Computed values

Interstitial O next to interstitial O in beta-Si3N4 (P63/m) (charge 0, on the N site with 3 Si at 1.73 to 1.74 Å, atom: O with 2 Si at 1.61 to 1.71 Å, part of the defect) was studied in r²SCAN, where its ground-state q_Bader(O) equals -1.57 e. A surface O atom (bonded to H and 2 Al, and to Al of the adsorbate; donating 2 H bonds to O; 0.2 Å above the adsorbate-free surface's top heavy atom) beside reacted AlMe (turned into CH4Al (with H from the slab, on O)) on surface-hydroxylated (0001) α-Al2O3 (areal density of bridging OH = 15.3 nm⁻²) (adsorption density 0.73 nm⁻²) was studied in r2SCAN on r2SCAN+rVV10 geometries (remark: other products may be lower), where its ground-state partial charge on O from Bader analysis equals -1.56 e and its q_Bader(O) with the core hole (hole charge included) equals -0.96 e. Within r2SCAN on r2SCAN+rVV10 geometries, a surface O atom (bonded to Si, and to O of the adsorbate; 2.5 Å below the adsorbate-free surface's top heavy atom) beside adsorbed atomic O on fluorine-terminated (101) surface of α-cristobalite SiO2 with 4.9 F atoms/nm² (adsorption density 0.61 nm⁻²) (remark: a bond of the surface opens; less sure, as electrons probably drifted into a level that the hole pulls down) is found to have a q_Bader(O) with the core hole (hole charge included) of -0.45 e. Bi on Hf's site in monoclinic HfO2 (P21/c) (charge -1) was studied in r²SCAN, where its mean QTAIM charge q(O) of 2 atoms 2.2 Å from the centre of the defect equals -1.28 e, its Bader charge of one O atom 2.3 Å from the defect center equals -1.28 e, its mean QTAIM charge q(O) of 3 atoms 2.4 Å from the centre of the defect equals -1.33 e, its Bader charge of one O atom 2.5 Å from the defect center equals -1.34 e, its Bader charge of one Hf atom 3.3 Å from the defect center equals 2.63 e and its mean QTAIM charge q(Hf) of 5 atoms 3.5 Å from the centre of the defect equals 2.65 e. Within r²SCAN, an added O atom (bonded to 5 W at 1.96 to 2.32 Å; 3.5 Å into the electrode from the electrode's outer plane) at interstitial O (3.5 Å into the electrode from the electrode's outer plane) in a stack of W(110)/m-HfO2(010)/W(110) stack with 5.6 extra O atoms per nm² (remark: one small model of the interface) is found to have a Bader partial charge q of oxygen (ground state) of -1.32 e. Within r2SCAN on r2SCAN+rVV10 geometries, an O atom (bonded to C, and to Ru of the surface; accepting an H bond from O) of intact adsorbed hexafluoroacetylacetone (enol) on bare Ru(0001) surface (adsorption density 0.99 nm⁻²) is found to have a ground-state partial charge on O from Bader analysis of -1.08 e, a q_Bader(O) with the core hole (hole charge included) of -0.71 e and a Bader electron gain ΔN of the adsorbate in response to core ionization (overestimates the transferred charge) of 0.71. O trapped at a vacancy in Al (Fm-3m) (O next to 3 Al) was studied in r²SCAN, where its QTAIM atomic charge q(O) equals -1.75 e and its O Bader volume equals 14.0 Å³. An O atom (bonded to C and Si, and to Mo of the surface; one of 2 alike) of intact adsorbed Si(OEt)4 on bare Mo(110) (coverage 0.89 per nm²) was studied in r2SCAN on r2SCAN+rVV10 geometries (remark: partly dissociated, with a bond stretched by over 18%), where its ground-state partial charge on O from Bader analysis equals -1.36 e, its q_Bader(O) with the core hole (hole charge included) equals -0.83 e, its Bader electron gain ΔN of the adsorbate in response to core ionization (overestimates the transferred charge) equals 0.58 and its spread of the O 1s initial-state shifts across like atoms (highest minus lowest) equals 0.26 eV. Within r²SCAN, an O atom (bonded to 2 Si at 1.64 to 1.67 Å with an angle of 94°; 4.2 Å into the amorphous SiO2 from the electrode's outer plane) in a stack of sandwich of non-crystalline SiO2 between TiN(001) slabs (oxygen content raised by 1.7 atoms per nm²) (remark: one small model of the interface) is found to have a Bader partial charge q of oxygen (ground state) of -1.66 e and an electron gain on the core-hole atom in bands within about 1 eV of the Fermi level of 0.00. Se on O's site in β-Ga2O3 (C2/m) (charge 0, on the O site with 3 Ga at 1.84 to 1.94 Å, atom: O with 3 Ga at 1.82 to 1.91 Å, 3.2 Å from the defect) was studied in r²SCAN, where its ground-state q_Bader(O) equals -1.29 e and its shift in the QTAIM atomic charge of O from its value in the defect-free crystal equals 0.01 e. Si on Hf's site next to a vacancy of O in HfZrO4 (Pc) (polar orthorhombic phase, Hf and Zr in alternate (001) planes, charge +2, on the O site with 2 Hf at 2.04 to 2.14 Å and 1 Zr at 2.17 Å) was studied in r²SCAN, where its Bader charge of one O atom 1.3 Å from the defect center equals -1.53 e, its Bader charge of one O atom 1.7 Å from the defect center equals -1.52 e, its Bader charge of one O atom 1.9 Å from the defect center equals -1.51 e, its q_Bader(O) for one atom 2.8 Å from the defect center (lower of 2 distinct values at this distance) equals -1.50 e, its Bader charge of one O atom 2.8 Å from the defect center (higher value of the 2 types at that distance) equals -1.29 e and its Bader charge of one Zr atom 2.8 Å from the defect center equals 2.65 e. An O atom (bonded to 1 B at 1.49 Å, 3 Hf at 2.17 to 2.27 Å and 1 Zr at 2.65 Å; bonded to the added B; 2.6 Å into the orthorhombic Hf0.5Zr0.5O2 from the electrode's outer plane that the polarization points towards) at interstitial B (1.6 Å into the orthorhombic Hf0.5Zr0.5O2 from the electrode's outer plane that the polarization points towards) in a stack of orthorhombic Hf0.5Zr0.5O2 between TiN(111) electrodes with 5.6 more O per nm² was studied in r²SCAN (remark: one small model of the interface; the oxide has a head-to-head domain wall; includes a wider rearrangement of the stack; atoms move off their sites), where its Bader partial charge q of oxygen (ground state) equals -1.51 e and its electron gain on the core-hole atom in bands within about 1 eV of the Fermi level equals -0.01. An O atom (bonded to H and C, and to Ta of the surface) of intact adsorbed EtOH on bare cubic TaN(100), distorted (coverage 0.65 per nm²) was studied in r2SCAN on r2SCAN+rVV10 geometries (remark: the thin slab distorts; the surface is metastable, as it has a lower form), where its ground-state partial charge on O from Bader analysis equals -1.22 e, its q_Bader(O) with the core hole (hole charge included) equals -1.15 e and its Bader electron gain ΔN of the adsorbate in response to core ionization (overestimates the transferred charge) equals 0.46. Within r²SCAN, the O_i defect in hexagonal La2O3 (No. 164) (0 charge state, on the 6-fold coordinated O site (O–La = 2.73 Å)) is found to have a Bader charge of one O atom 4.7 Å from the defect center of -1.36 e and a Bader charge of one O atom 5.5 Å from the defect center of -1.36 e. Within r2SCAN on r2SCAN+rVV10 geometries, a surface O atom (bonded to 3 Sn; 3.3 Å below the surface's top heavy atom; one of 6 alike) of fluorinated rutile SnO2(110), with 4.7 terminal F and 4.7 bridging F per nm² is found to have a ground-state partial charge on O from Bader analysis of -1.29 e and a q_Bader(O) with the core hole (hole charge included) of -0.80 e. Within r2SCAN on r2SCAN+rVV10 geometries, an O atom (in CO; bonded to C) of the adsorbed product of the step Ru(dmbd)(CO)3 → Ru(dmbd)(CO)2* + CO* (dmbd = 2,3-dimethylbutadiene) on clean TiN(100) (adsorption density 0.86 nm⁻²) (remark: the product may have lower forms) is found to have a ground-state partial charge on O from Bader analysis of -1.17 e, a q_Bader(O) with the core hole (hole charge included) of -0.77 e and a Bader electron gain ΔN of the adsorbate in response to core ionization (overestimates the transferred charge) of 1.00. Within r2SCAN on r2SCAN+rVV10 geometries, a surface O atom (bonded to 3 Zr, and to Hf of the adsorbate; 1.1 Å below the adsorbate-free surface's top heavy atom) beside the adsorbed product of the step O-H* + HfCl4 → O-HfCl3* + HCl on OH-terminated m-ZrO2(-111) (4.5 bridging OH nm⁻²) (adsorption density 0.75 nm⁻²) (remark: the product may have lower forms) is found to have a ground-state partial charge on O from Bader analysis of -1.33 e and a q_Bader(O) with the core hole (hole charge included) of -0.83 e. The V_O defect in alpha-quartz GeO2 (No. 152) (charge 0, atom: O with 2 Ge at 1.75 to 1.77 Å, 2.9 Å from the defect) was studied in r²SCAN (remark: the vacancy's electrons may be shared out unevenly), where its ground-state q_Bader(O) equals -1.26 e and its shift in the QTAIM atomic charge of O from its value in the defect-free crystal equals 0.00 e. A surface O atom (bonded to Ga, and to Si of the adsorbate; 0.4 Å below the adsorbate-free surface's top heavy atom; one of 2 alike) beside the adsorbed product of the step O-H* + O-SiMe2(NMe2)* → (O)2SiMe2* + HNMe2 (earlier: SiMe2(NMe2)2 binds at O-H and loses NMe2 as HNMe2) on amorphous InGaZnO4 with 6.9 OH per nm² (coverage 0.86 per nm²) was studied in r2SCAN on r2SCAN+rVV10 geometries (remark: one small patch, and a learned potential made the glass; the surface is metastable, as it has a lower form; the product may have lower forms), where its ground-state partial charge on O from Bader analysis equals -1.48 e and its q_Bader(O) with the core hole (hole charge included) equals -0.85 e. Within r²SCAN, an O atom (bonded to 2 Si at 1.62 to 1.66 Å with an angle of 123°; 3.6 Å into the amorphous SiO2 from the electrode's outer plane) in a stack of amorphous SiO2 between Mo(110) electrodes with 1.8 more O per nm² (remark: one small model of the interface; the stack has a lower, rebuilt form) is found to have a Bader partial charge q of oxygen (ground state) of -1.67 e and an electron gain on the core-hole atom in bands within about 1 eV of the Fermi level of 0.00. Within r²SCAN, O on N's site next to interstitial H in Si2N2O (Cmc21) (charge 0, atom: O with 2 Si at 1.63 Å, part of the defect) is found to have a ground-state q_Bader(O) of -1.62 e and a shift in the QTAIM atomic charge of O from its value in the defect-free crystal of 0.02 e. Within r2SCAN on r2SCAN+rVV10 geometries, an O atom (in MoO2; bonded to Mo, and to Cu of the surface) of the adsorbed product of the step MoO2Cl* → MoO2* + Cl* (earlier: MoO2Cl2 dissociates at its bond to Cl) on bare Cu(111) surface (adsorption density 1.14 nm⁻²) (remark: the product may have lower forms) is found to have a ground-state partial charge on O from Bader analysis of -0.93 e, a q_Bader(O) with the core hole (hole charge included) of -0.67 e and a Bader electron gain ΔN of the adsorbate in response to core ionization (overestimates the transferred charge) of 0.88. Within r2SCAN on r2SCAN+rVV10 geometries, a surface O atom (bonded to H and Al, and to Hf of the adsorbate; donating an H bond to O; level with the adsorbate-free surface's top heavy atom; one of 2 alike) beside intact adsorbed HfCl4 on AlN(10-10), with one OH on each top Al and one H on each top N (coverage 1.08 per nm²) (remark: the surface is metastable, as it has a lower form) is found to have a ground-state partial charge on O from Bader analysis of -1.49 e and a q_Bader(O) with the core hole (hole charge included) of -0.90 e. Within r2SCAN on r2SCAN+rVV10 geometries, an O atom (in C5H8O2; bonded to C, and to Si of the surface; accepting an H bond from O) of reacted acetylacetone (enol) (inserted into a surface Si-Si bond) on Si(100)-(2×1), with one NH2 and one H on each dimer, and every NH2 on the same side of the row (coverage 0.85 per nm²) (remark: other products may be lower) is found to have a ground-state partial charge on O from Bader analysis of -1.41 e, a q_Bader(O) with the core hole (hole charge included) of -0.84 e and a Bader electron gain ΔN of the adsorbate in response to core ionization (overestimates the transferred charge) of 0.29.